{"formula": "wurtzite AlN", "sg": "No. 186", "case": "B-on-Al substitution neighboring a Ca-on-Al substitution, charge 0, spin 1/2, about Cs symmetry, nucleus: B with 3 N at 1.44 to 1.54 Å, part of the defect, 2.84 Å from the atom with the most spin", "xc": "HSE06 hybrid DFT", "remark": "in a test radical the isotropic part was over 25% off the all-electron value", "principal ¹¹B hyperfine value (smallest in size) [MHz]": -0.09, "principal ¹¹B hyperfine value (middle in size) [MHz]": -0.26, "principal ¹¹B hyperfine value (largest in size) [MHz]": 1.57, "core-polarization part of the isotropic ¹¹B hyperfine coupling [MHz]": 0.82}
{"formula": "elementary step SiH2Cl2* → SiH2Cl* + Cl* on the Si termination of TaSi2(10-12) at 6.5 nm⁻² I precoverage", "case": "slab cell with a surface area of 1.53 nm²", "xc": "rev-vdW-DF2", "remark": "this method missed its lab check on clean surfaces' barriers; the surface itself rearranges; an adsorbed state may be short-lived; it may split as it lands; the layer rearranges into a higher form than its reference, and a lower one may exist; the search may have missed a lower arrangement of the layer", "activation barrier from the adsorbed reactant [eV]": 1.96}
{"formula": "4H-SiC", "sg": "P63mc", "case": "P on Si's site next to a vacancy of Si, on the hexagonal site of Si and the quasi-cubic site of Si, net spin 3 μB at charge 0 and 2 μB at charge -1, in a metastable form at charge -1", "xc": "HSE06 hybrid DFT", "remark": "the spin is unsure; from an extrapolated curve; such barriers missed their lab check, and real ones can be far lower", "classical capture barrier from the configuration-coordinate curves (electron capture at charge 0) [eV]": 1.29}
{"formula": "V_O with NH added near the interface between amorphous SiO2 and monolayer MoS2", "case": "in the amorphous SiO2, 1.8 Å away from interface 1", "xc": "HSE06+D3(BJ)", "remark": "one site in one model; shallow levels aren't counted", "stable charge across the gap of monolayer MoS2 [e]": 0.00}
{"formula": "B1 MgO", "case": "Ga-on-Mg substitution neighboring a Li-on-Mg substitution, energetically preferred configuration in each charge state", "xc": "HSE06 hybrid DFT", "remark": "the supercell may bias an open shell's anisotropy; not checked against measurements", "lowest principal value of the elastic dipole (positive if it expands the crystal) (charge +1, Fermi level at the valence band top) [eV]": -1.2, "middle principal value of the elastic dipole (positive if it expands the crystal) (charge +1, Fermi level at the valence band top) [eV]": -1.2, "highest principal value of the elastic dipole (positive if it expands the crystal) (charge +1, Fermi level at the valence band top) [eV]": 0.6}
{"formula": "amorphous InGaO_x (In/Ga = 1/2)", "case": "O atom (neighbours Ga at 1.82 Å (which has 4 O), In at 2.21 Å (7 O), In at 2.22 Å (5 O); 2.97 Å from the defect) at an O vacancy (charge 0; the missing O was bonded to 1 In and 2 Ga; nearest metals In at 1.7 Å, Ga at 1.8 Å, Ga at 2.8 Å, Ga at 3.1 Å and In at 3.3 Å), spectral broadening 1 eV, measured ZnO peak used as the energy calibration standard", "xc": "r2SCAN with a full core hole", "remark": "not checked against measurements; a learned potential made the glass; includes a lasting rearrangement of the glass", "peak cross-section of the O K-edge absorption (1st of 6 peaks) [Mb]": 1.06, "peak cross-section of the O K-edge absorption (2nd of 6 peaks) [Mb]": 0.77, "peak cross-section of the O K-edge absorption (3rd of 6 peaks) [Mb]": 0.67, "peak cross-section of the O K-edge absorption (4th of 6 peaks) [Mb]": 0.74, "peak cross-section of the O K-edge absorption (5th of 6 peaks) [Mb]": 0.36, "peak cross-section of the O K-edge absorption (6th of 6 peaks) [Mb]": 0.39}
{"formula": "1,3-cyclopentadiene on Ni2Al3(10-11) with Al termination", "xc": "detailed balance with unit sticking on rev-vdW-DF2", "remark": "this method missed its lab check on binding energies", "log10 of the desorption rate constant in s⁻¹ (200 °C)": -2.6, "log10 of the desorption rate constant in s⁻¹ (300 °C)": 1.0, "log10 of the desorption rate constant in s⁻¹ (400 °C)": 3.5}
{"formula": "hydroxylated α-Al2O3(0001) surface bearing 15.3 bridging OH per nm²", "case": "reaction O-H* + AlHMe2 → O-AlMe2* + H2 (first ligand exchange), A_cell = 1.37 nm²", "xc": "transition-state theory on RPBE//r2SCAN+rVV10", "remark": "r2SCAN+rVV10 missed its lab check on barriers; a higher saddle may lie on the way; other bonds change too", "log10 of the rate constant of crossing the barrier in s⁻¹ (from the adsorbed state, 100 °C)": 8.0, "log10 of the rate constant of crossing the barrier in s⁻¹ (from the adsorbed state, 200 °C)": 9.0, "log10 of the rate constant of crossing the barrier in s⁻¹ (from the adsorbed state, 300 °C)": 9.7, "log10 of the rate constant of crossing the barrier in s⁻¹ (from the adsorbed state, 400 °C)": 10.1}
{"formula": "amorphous InZnO_x (In/Zn = 5/1)", "case": "O atom (neighbours Zn at 2.07 Å (which has 5 O), In at 2.08 Å (5 O), In at 2.10 Å (6 O), In at 2.20 Å (6 O)), defect-free, melt-quenched sample 1, broadened by 1 eV, energy scale aligned to the experimental peak of ZnO", "xc": "r2SCAN with half a core hole", "remark": "such values missed their lab check; a learned potential made the glass", "onset of the O K-edge absorption (where the cross-section reaches 0.25 Mb) [eV]": 531.33, "centroid of the O K-edge absorption (over 528 to 548 eV) [eV]": 538.92, "peak energy of the O K-edge absorption (1st of 3 peaks) [eV]": 533.0, "peak energy of the O K-edge absorption (2nd of 3 peaks) [eV]": 538.8, "peak energy of the O K-edge absorption (3rd of 3 peaks) [eV]": 540.5}
{"formula": "hydrogenated amorphous SiC with 42 atomic percent hydrogen (simulated as Si40C44H60)", "case": "reaction Si-C + HBr → Si-Br + H-C of one molecule with one Si-C bond, for cleavage of one typical Si–C bond of length 1.88 Å, Si center bound to 4 C, departing C bound to 2 H and 2 Si, angles at C of 107°, 108° and 111° to the bond", "xc": "PBE0-D3(BJ) on r2SCAN+rVV10 geometries", "remark": "the glass is a bond-switching model; a higher saddle may lie on the way", "calculated gap of the cell at Γ (at the transition state) [eV]": 3.81}
{"formula": "rutile GeO2", "case": "N-on-O substitution neighboring the O vacancy, charge +1, nearly C2v symmetry, local vibrational mode: the only one", "xc": "r2SCAN meta-GGA", "share of the mode's kinetic energy (on the defect's N)": 0.86, "share of the mode's kinetic energy (on a Ge 1.79 Å from the defect's N, the higher in share of 2 such)": 0.03, "share of the mode's kinetic energy (on a Ge 1.79 Å from the defect's N, the lower in share of 2 such)": 0.03, "angle of the motion from the c axis (for the defect's N) [degrees]": 0}
{"formula": "amorphous In-Ga oxide (In:Ga = 1:5)", "case": "O atom (bonded to 1 In and 2 Ga; 2.96 Å from the defect) at an O vacancy with two H 3.9 and 4.1 Å away (charge 0; as two H on metals; the missing O was bonded to 3 Ga; the metals nearest to the vacant site are Ga at 2.1 Å, Ga at 2.1 Å, Ga at 2.8 Å, Ga at 2.9 Å and Ga at 2.9 Å)", "xc": "HSE06 on r2SCAN geometries", "remark": "such values missed their lab check; a learned potential made the glass; includes a lasting rearrangement of the glass", "quadrupole coupling C_Q of ¹⁷O [MHz]": 4.31}
{"formula": "Si-O bond breaking by H2PO4⁻ (aqueous, SiO_xN_y cluster model Si(NH2)(OH)2-OSiH3)", "case": "3 additional explicit H₂O, etchant at 1 mol L⁻¹, associative reaction path", "xc": "PBE0-D3(BJ)/SMD//B3LYP-D4", "remark": "this method missed its lab check; probably overstates the barrier, as another protonated group would leave first", "Gibbs energy barrier at 25 °C (largest rise from the reactants or any minimum reached first) [kJ/mol]": 72.4, "log10 of the Eyring rate per bond in s⁻¹ (25 °C, 1 mol/L of etchant)": 0.1}
{"formula": "hexagonal TiB2", "sg": "No. 191", "case": "AlB2-type, (10-10)[-12-10] shear, other stress components relaxed", "xc": "GGA-PBEsol", "remark": "not checked against measurements", "engineering shear strain at the peak stress [%]": 31.5}
{"formula": "bare Mo(110)", "case": "band of the bend of OH bonded to three Mo (the lower in wavenumber of 2 such; one mode per cell) at the reacting site after the step H2O → OH* + H* (H2O dissociates at a bond to H), 1.1 nm² cell", "xc": "rev-vdW-DF2", "remark": "such values missed their lab check in r2SCAN+rVV10; the product may have lower forms", "harmonic wavenumber [cm-1]": 550}
{"formula": "(101) surface of α-cristobalite SiO2 with 4.9 Q³ silanols/nm²", "case": "band of the Si-O stretch of OH bonded to Si (mixed with the motion of the slab's own bonds; the lower in wavenumber of 2 such; 2 modes per cell) at the reacting site before the step O-HfCl3* + O → O-HfOCl2* + Cl (earlier: HfCl4 binds at O-H and loses Cl as HCl), 1.6 nm² per periodic cell", "xc": "rev-vdW-DF2", "remark": "such values missed their lab check in r2SCAN+rVV10", "harmonic wavenumber (intensity-weighted mean) [cm-1]": 892}
{"formula": "amorphous In2O3", "case": "O atom (bonded to 4 In; 3.01 Å from the defect) at an O vacancy holding two H (charge 0; as two H on metals; the missing O was bonded to 3 In; nearest metals In at 2.2 Å, In at 2.3 Å, In at 2.4 Å, In at 3.2 Å and In at 3.2 Å)", "xc": "r2SCAN meta-GGA", "remark": "such values missed their lab check; a learned potential made the glass", "quadrupole coupling C_Q of ¹⁷O [MHz]": -2.29, "field-gradient asymmetry η": 0.76}
{"formula": "cubic BeTe", "sg": "No. 216", "case": "cleavage along the (100) plane, cleaved between atomic layers 1.42 Å apart, one surface Be-terminated and the other Te-terminated", "xc": "r2SCAN meta-GGA", "remark": "on a k-mesh that may miss the band edges", "calculated band gap (at a rigid opening of 1.05 Å) [eV]": 0.16, "calculated band gap (at a rigid opening of 1.4 Å) [eV]": 0.00, "calculated band gap (at a rigid opening of 1.9 Å) [eV]": 0.00, "calculated band gap (at a rigid opening of 2.6 Å) [eV]": 0.00, "calculated band gap (at a rigid opening of 3.6 Å) [eV]": 0.00}
{"formula": "amorphous In-Zn oxide (In:Zn = 1:3)", "case": "Zn atom (bonded to 4 O; 2.77 Å from the defect) at interstitial H (charge +1; as a hydroxyl; nearest metals Zn at 2.3 Å, Zn at 2.5 Å, Zn at 2.5 Å, Zn at 2.5 Å and In at 2.6 Å)", "xc": "r2SCAN meta-GGA", "remark": "not checked against measurements; a learned potential made the glass; without the cell's charged background, about 0.2 eV higher per unit of positive charge; with the core hole its sign may differ", "initial-state Zn 1s binding-energy shift (relative to its element's mean in the defect-free film) [eV]": -0.42, "initial-state Zn 1s binding-energy shift (relative to the same atom without the defect) [eV]": 0.11}
{"formula": "Ba-doped monoclinic Hf0.5Zr0.5O2 (P21/c) with Ba on 3.12% of cation sites and charge-compensating vacancies on 1.56% of O sites", "case": "in-plane cell vectors of the polar phase's (001) plane scaled by +2% biaxial strain, own orientation of lowest energy, one special quasi-random Zr16Hf15BaO63 cell", "xc": "GGA-PBEsol", "remark": "not checked against measurements", "energy relative to the polar Pca21 film [meV per formula unit]": -64.2}
{"formula": "bare Ir(111)", "case": "ordered monolayer of the amine C18H39N (R-NH2 → RNH2*, R = octadecyl), 4.49 molecules per nm², 2 per cell", "xc": "BEEF-vdW on rev-vdW-DF2 geometries", "remark": "this kind of calculation missed its lab check; such changes were mostly too negative", "change in work function on coating [eV]": -3.38}
{"formula": "hydroxylated m-HfO2 (-111) with 2.3/nm² terminal OH and 2.3/nm² bridging OH, subsequently modified by adding HF (6.1/nm²)", "case": "recoil ejection of H2O from the surface, 0.8847 eV recoil of H2O as a whole along the outward surface normal, no covalent bonds to the surface, O outermost, 1.31 nm² cell, 0 K, single trajectory", "xc": "r2SCAN molecular dynamics", "remark": "may be off, as the trajectory didn't conserve energy well", "greatest force pulling the H2O back [eV/Å]": 0.50, "rise of the H2O at the greatest force [Å]": 0.69, "angle of its flight from the normal (as the H2O comes clear) [degrees]": 28, "kinetic energy of its lateral motion (as the H2O comes clear) [eV]": 0.06, "kinetic energy of its rotation and vibration (as the H2O comes clear) [eV]": 0.02, "kinetic energy of the slab (as the H2O comes clear) [eV]": 0.05}
{"formula": "luzonite Ga0.75Al0.25As", "sg": "No. 215", "case": "P-on-As substitution, atomically ordered alloy, each species in equilibrium with its pure elemental phase", "xc": "r2SCAN with HSE06 band edges", "remark": "not checked against measurements", "formation energy with Fermi level in mid gap [eV]": -0.12, "most stable charge with Fermi level in mid gap [e]": 0.00}
{"formula": "GaAl7N8", "sg": "Cm", "case": "Ir on Al's site, an ordered alloy, on the 4b site with 4 N neighbours at a mean 1.89 Å", "xc": "r2SCAN with HSE06 band edges", "remark": "spin-orbit coupling matters here, and is left out; less sure for a partly filled d or f shell; the host's gap may be too narrow", "transition level above valence band (+2/+1) [eV]": 1.61, "transition level below conduction band (+2/+1) [eV]": 3.62, "transition level above valence band (+1/0) [eV]": 2.34, "transition level below conduction band (+1/0) [eV]": 2.89, "transition level above valence band (0/-1) [eV]": 3.29, "transition level below conduction band (0/-1) [eV]": 1.94}
{"formula": "β-Si3N4(0001) with 6.0 NH2 and 6.0 NH per nm²", "case": "band of the symmetric N-H stretch of weakly hydrogen-bonded NH2 bonded to Si (3 modes per cell) at the reacting site before the step N-H* + Si(nPr)(OMe)3 → N-Si(nPr)(OMe)2* + MeOH, 1.5 nm² cell", "xc": "r2SCAN+rVV10", "remark": "such values missed their lab check in r2SCAN+rVV10; rough for a hydrogen-bonded group", "anharmonic wavenumber (Morse estimate) [cm-1]": 3339}
{"formula": "hexagonal ZnO", "sg": "No. 186", "case": "hexagonal wurtzite, one-dimensional strain perpendicular to (11-20), lateral cell dimensions kept constant", "xc": "HSE06 on r2SCAN geometries", "remark": "past the first instability in r2SCAN; on a coarse k-mesh that may miss the band edges", "band gap (at r2SCAN's highest stress) [eV]": 1.86}
{"formula": "cubic W", "sg": "No. 229", "case": "substitutional La impurity", "xc": "r2SCAN meta-GGA", "remark": "not checked against measurements; may not be converged with the cell's size", "solution energy (against bulk La) [eV]": 4.51}
{"formula": "sphalerite-type CdTe", "case": "Cl-on-Te substitution neighboring a P-on-Te substitution, charge 0, Cs symmetry, atom: the defect's P, with 4 Cd as neighbours", "xc": "r2SCAN meta-GGA", "on-site force constant (stiffest axis, with all other atoms held) [eV/Å²]": 10.7, "on-site force constant (middle axis, with all other atoms held) [eV/Å²]": 9.65, "on-site force constant (softest axis, with all other atoms held) [eV/Å²]": 7.97}
{"formula": "zircon-type HfSiO4", "case": "Fe-on-Hf substitution, charge -1, spin 5/2, about D2d symmetry, nucleus: O with 1 Si at 1.62 Å, 1 Fe at 2.07 Å and 1 Hf at 2.23 Å, 2.07 Å from the atom with the most spin, mean of 4 alike", "xc": "DD-PBE0 on HSE06 geometries", "remark": "the sign means little, as η is near 1", "quadrupole coupling eQVzz/h of ¹⁷O [MHz]": 3.26}
{"formula": "amorphous InGaZnO4 surface with 6.9 OH groups per nm²", "case": "band of the bend of OH bonded to Ga and In (mixed with the bend of OH bonded to two Zn; the 3rd highest in wavenumber of 3 such; one mode per cell) at the reacting site before the step O-H* + O-AlMe2* → (O)2AlMe* + CH4 (earlier: AlMe3 monomer binds at O-H and loses Me as CH4), 1.2 nm² per periodic cell", "xc": "r2SCAN+rVV10", "remark": "one small patch, and a learned potential made the glass; noisy force constants", "share of the named motion in the band [%]": 49}
{"formula": "zincblende InP", "sg": "No. 216", "case": "P on the In site neighboring a Si-on-In substitution, charge +2, spin 1/2, about Cs symmetry, nucleus: P with 1 P at 2.25 Å and 3 In at 2.63 to 2.66 Å, 4.29 Å from the atom with the most spin", "xc": "HSE06 hybrid DFT", "remark": "the isotropic part lacks core polarization", "principal ³¹P hyperfine value (smallest in size) [MHz]": 42.2, "principal ³¹P hyperfine value (middle in size) [MHz]": 48.8, "principal ³¹P hyperfine value (largest in size) [MHz]": 115}
{"formula": "interstitial O near the Si(001)/HfSiO4 interface", "case": "0.8 Å into the Si from interface 2, the lower (001) face of Si against HfSiO4, bonded to 2 Si at charge 0, bonded to 1 Hf + 1 Si at charge -2, Fermi level at the VBM of Si, against O2 molecules", "xc": "HISS", "remark": "one site in one model; its depth differs with its charge; not checked against measurements", "formation energy (charge -1) [eV]": -0.98}